DFT results

orthorhombic CuSc₂InS₄ (Cmcm, orthorhombic) by r2SCAN meta-GGA -> magnitude of the Sc quadrupole coupling constant 3.32 MHz, frequency of the uppermost Sc NQR line 0.678 MHz, In-site V_zz 3.85 ×10²¹ V/m², In quadrupolar asymmetry parameter η_Q 0.28, magnitude of the In quadrupole coupling constant 71.9 MHz, frequency of the uppermost In NQR line 11.9 MHz
tetragonal Ca₅Zn₂Sb (I4/mcm, tetragonal) by r2SCAN meta-GGA -> magnitude of the Sb quadrupole coupling constant 51.5 MHz, frequency of the uppermost Sb NQR line 15.4 MHz
ScTiRh6 (P4/mmm) by r2SCAN meta-GGA -> magnitude of the Ti quadrupole coupling constant 0.457 MHz, frequency of the uppermost Ti NQR line 0.098 MHz
tetragonal V₅MoAl₂ (I4/mmm, tetragonal) by r2SCAN meta-GGA -> magnitude of the Al quadrupole coupling constant 4.92 MHz, frequency of the uppermost Al NQR line 1.48 MHz